DFT results

With r2SCAN, we obtain for NbLuO$_{4}$ [No. 13] an elastic shear modulus of 68.4 GPa, a tensile modulus of 180 GPa, a negative ratio of transverse to axial strain of 0.32, a density ρ of 7.80 g/cm^3, an incompressibility K of 159 GPa and a universal anisotropy index A^U of 0.48.
Calculations on RuTa$_{3}$N [No. 63] with r2SCAN yield an interband imaginary permittivity ε″ at 3 eV of 17 and an interband imaginary permittivity ε″ at 5 eV of 12.
Calculations on MnLaN$_{3}$ [No. 2] with r2SCAN yield a dE_g/dP of -29.9 meV/GPa, a calculated band gap volume deformation potential of 2.69 eV, a calculated direct band gap deformation potential ∂E$_{g}$,dir/∂ln V of 2.39 eV, a logarithmic volume derivative of the magnetic moment of 1.07 and an incompressibility K of 90.1 GPa.
With r2SCAN, we obtain for Ca2MgPd3Ga4 [P-4m2] a reflectivity (450 nm) of 60 %, a reflectivity (550 nm) of 75 %, a reflectivity (633 nm) of 80 % and a reflectivity (650 nm) of 80 %.
Calculations on Cu2Sn3 [P63/mmc] with r2SCAN yield a width of the hyperbolic region of 0.00 eV and an average imaginary part of the interband relative permittivity (800–2500 nm) of 64.
Calculations on HgRbFr$_{2}$F$_{6}$ [No. 225] with HSE06 yield a calculated E$_{g}$ of 1.06 eV.
Calculations on Zn$_{3}$MnSr$_{2}$Ge$_{4}$ [No. 115] with r2SCAN yield a Ge 4p electron count per atom (filled states) of 3.8 and a normalized first moment of the occupied Ge 4p projected density of states about E$_{F}$ of -2.87 eV.
Calculations on RaB$_{4}$S$_{7}$ [No. 31] with r2SCAN yield an EFG V$_{zz}$ (Ra) of 5.43 ×10²¹ V/m² and an asymmetry parameter of the electric field gradient at Ra of 0.68.
With r2SCAN, we obtain for AuCu$_{5}$ [No. 123] a Fermi-level DOS projected onto Cu 3d orbitals (per eV per Cu atom) of 0.098 and a Fermi-level DOS projected onto Au 5d orbitals (per eV per Au atom) of 0.082.
With r2SCAN, we obtain for Ti2TaC3 [Pnma] (remark: metallic, and in good metals electrons carry most of the heat) a bulk/shear modulus ratio of 1.31, a compressional wave velocity of 8.42 km/s, a transverse elastic wave velocity v$_{t}$ of 5.18 km/s, an average sound velocity of 5.71 km/s, a Debye temp. of 777 K and a minimum lattice thermal conductivity of 2.2 W/(m·K).
Calculations on Ca3Cu4Sn4 [C2/m] with r2SCAN yield a ρλ figure of merit along the worst transport axis of 30.6 ×10⁻¹⁶ Ω m².
Calculations on IrFe$_{2}$O$_{6}$ [No. 136] with r2SCAN+U yield a mean Bader basin volume V$_{Bader}$ of Fe of 7.4 Å3, a mean Bader basin volume V$_{Bader}$ of Ir of 10.7 Å3 and a mean Bader basin volume V$_{Bader}$ of O of 11.4 Å3.
Calculations on Mg$_{3}$YRb$_{2}$F$_{12}$ [No. 166] with r2SCAN yield a shortest Mg–F bond length of 1.95 Å, a shortest Y–F bond length of 2.17 Å and a shortest Rb–F bond length of 3.12 Å.
Calculations on ZrHo$_{3}$K$_{3}$Se$_{8}$ [No. 166] with r2SCAN+rVV10 shifted to the HSE06 gap yield a zero-frequency electronic refractive index of 2.37, a high-frequency dielectric constant of 5.63, a refractive index at 589 nm of 2.62, a Δn(λ → ∞) of 0.203, a Δn(589 nm) of 0.346 and a direct optical absorption onset E$_{onset}$ at 1 μm⁻¹ of 2.34 eV.
With r2SCAN, we obtain for Au$_{3}$Pd$_{2}$ [No. 63] a 11 component of the elastic stiffness tensor in Voigt notation of 228 GPa, a 12 component of the elastic stiffness tensor in Voigt notation of 154 GPa, a 13 component of the elastic stiffness tensor in Voigt notation of 119 GPa, a 22 component of the elastic stiffness tensor in Voigt notation of 241 GPa, a 23 component of the elastic stiffness tensor in Voigt notation of 113 GPa and a 33 component of the elastic stiffness tensor in Voigt notation of 237 GPa.
With r2SCAN, we obtain for InCuRh$_{2}$ [No. 123] a mean Bader basin volume V$_{Bader}$ of Rh of 16.6 Å3, a mean Bader basin volume V$_{Bader}$ of Cu of 11.0 Å3 and a mean Bader basin volume V$_{Bader}$ of In of 14.2 Å3.